rhombohedral nickel rhodium oxide NiRhO$_{3}$ in R$\bar{3}$, transition: Curie by PBE linear response, mean field -> mean-field Curie temperature from linear-response theory 307 K